First-principles data

crystal & case & functional & remark & result \\
\hline
Cu cluster with 3 atoms on θ-TaN(0001), the next N sites being fully occupied by NH & most stable isomer lying flat on the surface & DFT-PBEsol & a lower flat form between the capping groups may have been missed; an idealized termination & shortest Cu-Cu internuclear distance in the cluster 2.25 angstrom; shortest distance to a surface H atom 2.20 angstrom; Σq_Bader over the cluster atoms -0.34 e; net Hirshfeld spin moment of the cluster 0.0 μ_B; cluster/support interaction energy with the isolated cluster kept at its adsorbed geometry (positive for attraction) 1.18 eV \\
Cu cluster with 2 atoms on a free-standing MoS$_2$ single layer containing V_S at one in 16 top S sites & lowest-energy 3D or upright configuration & r2SCAN+rVV10 & - & shortest Cu-Cu internuclear distance in the cluster 2.23 angstrom; shortest distance to a surface S atom 2.25 angstrom; Σq_Bader over the cluster atoms 0.27 e; net Hirshfeld spin moment of the cluster 0.0 μ_B; cluster/support interaction energy with the isolated cluster kept at its adsorbed geometry (positive for attraction) 1.85 eV \\
3-atom copper cluster adsorbed on the (2×1)-reconstructed Si(100) surface passivated by one NH$_2$ and one H per dimer, with all NH$_2$ aligned on one side of the row & most stable isomer lying flat on the surface & r2SCAN+rVV10 & may include a change of the surface itself; an atom lies within the surface; the flat form may be barely stable, or a saddle & shortest Cu-Cu internuclear distance in the cluster 2.30 angstrom; shortest distance to a surface H atom 1.84 angstrom; Σq_Bader over the cluster atoms 0.44 e; net Hirshfeld spin moment of the cluster 0.0 μ_B; cluster/support interaction energy with the isolated cluster kept at its adsorbed geometry (positive for attraction) 4.71 eV \\